Simulation summary

aluminum nitride (AlN), Va_Al-Y_Al associate, charge 0, spin 3/2, about Cs symmetry, nucleus: Al with 4 N at 1.87 to 1.89 Å, 1.87 Å from the atom with the most spin, mean of 2 alike / DD-PBE0 on HSE06 geometries (remark: the isotropic part lacks core polarization) / isotropic ²⁷Al hyperfine coupling a -9.37 MHz / axial ²⁷Al hyperfine coupling b (A∥ = a + 2b) 0.39 MHz
gaseous Cu(nacnac)(PF3), name: (N,N'-dimethyl-2,4-pentanediiminato)(trifluorophosphine)copper / G0W0@ωB97X-D3(BJ)//ωB97X-D3(BJ) (remark: not checked against measurements) / binding energy of occupied level 7 (counted from the highest, with levels of like energy grouped) 10.4 eV / binding energy of occupied level 8 (counted from the highest, with levels of like energy grouped) 11.0 eV / binding energy of occupied level 9 (counted from the highest, with levels of like energy grouped) 11.3 eV / binding energy of occupied level 10 (counted from the highest, with levels of like energy grouped) 11.4 eV / binding energy of occupied level 11 (counted from the highest, with levels of like energy grouped) 12.6 eV / binding energy of occupied level 12 (counted from the highest, with levels of like energy grouped) 12.7 eV
titanium diboride (TiB2) (space group No. 191), point defect Cd_Ti, element-rich limits at μi = μi(pure element) or where a vacancy formation energy reaches zero, other compounds neglected / r²SCAN (remark: not checked against measurements; may not be converged with the cell's size) / solution energy (Ti-rich, Cd from bulk Cd) 6.90 eV / solution energy (B-rich, Cd from bulk Cd) 3.54 eV
otherwise H-covered diamond(001)-2×1, reaction CH3* + H* → CH4(g) (recombinative desorption) at the two atoms of one dimer (C-CH3 and C-H), 1.01 nm² slab cell / r2SCAN+rVV10 (remark: the saddle covers only part of the step) / Bader charge of the reacting H atom at the transition state 0.13 e